the gas-phase dissociative ionization e⁻ + AlH2(SiMe3) → AlH2 + SiMe3⁺ + 2 e⁻ was studied in CCSD(T)//ωB97X-D3(BJ) (remark: not checked against measurements), where its thermochemical threshold at 0 K equals 9.21 eV.
A C atom (bonded to 3 H and Al; one of 2 alike) of intact adsorbed AlMe2(OiPr) on bare a-InGaZnO₄ (coverage 0.86 per nm²) was studied in PBEsol ΔSCF on r²SCAN+rVV10 geometries (remark: its lab check passed, but had no case like this; one small patch, and a learned potential made the glass), where its C 1s binding energy (referenced to the vacuum level of the adsorbate-free surface, calibrated to one measured line) equals 288.84 eV.
The band of the wag of NH2 bonded to Ga (mixed with the rock of NH2 bonded to Ga; 6 modes per cell) on GaN(10-10), with one NH2 on each top Ga and one H on each top N (1.0 nm² cell) was studied in DFT (PBEsol) (remark: not checked against measurements; rough, from few k-points), where its in-plane IR intensity per cell (x + y) equals 710 km/mol.
a free-standing (001) film of 2 cation layers cut from non-polar orthorhombic (Pbcn) ZrO2 (indexed on a 5.0 × 5.6 × 5.2 Å cell, bare) was studied in r²SCAN+rVV10 (remark: not checked against measurements; the Pbcn crystal isn't quite a minimum; the film left that phase as it relaxed, and what it became depends on the search), where its slab energy in excess of the bulk crystal divided by the total area of both surfaces equals 1.470 J m-2, its energy with respect to the bulk monoclinic (P21/c) phase equals 1437.9 meV per cation and its magnitude of the vacuum-level step across the film equals 0.00 eV.